DFT results

MgAl6SiAs8 in P-421m, (104) surface; r²SCAN; IP: 5.3 eV
KBBF in R32, (0001) surface; r²SCAN; IP: 6.3 eV
Gd3InO6 in R-3, (21-34) surface; r²SCAN; IP: 4.7 eV
Mg2CdBeS4 in Pmn21, (010) surface; r2SCAN+rVV10; IP: 6.8 eV
Li2LaOs2O7 in Cmc21, (100) surface; r²SCAN; IP: 3.9 eV
alpha-tin monosulfide, (101) surface; r2SCAN+rVV10; IP: 4.6 eV; vs lab value: SnS (Pnma): ionisation energy 4.71 eV (single crystal, 300 K, XPS)
TiGe2O6 in Pbcn, (311) surface; r²SCAN; IP: 7.3 eV
Ac2GaAlO6 in P4/mmm, (310) surface; r²SCAN; IP: 5.3 eV
Rb2Sn2O3 in R-3m, (0001) surface; r²SCAN; IP: 2.7 eV
Rb2PdGeO4 in P42/m, (112) surface; r²SCAN; IP: 4.7 eV
SrCaO2 in R-3m, (10-14) surface; r2SCAN+rVV10; IP: 4.0 eV
Li2HgSn2F12 in P312, (11-20) surface; r2SCAN+rVV10; IP: 9.6 eV
vanadium pentoxide in C2/m, (100) surface; r2SCAN+U+rVV10; IP: 8.0 eV
HfReO4(AsO4) in P21/m, (001) surface; r2SCAN+rVV10; IP: 8.8 eV
magnesium oxide in P-6m2, (11-22) surface; r²SCAN; IP: 5.6 eV; vs lab value: MgO (Fm-3m): ionisation energy 9.1 eV (UPS)
Sm4Be2Al2O11 in C2, (20-1) surface; r²SCAN (remark: 4f levels left out); IP: 5.1 eV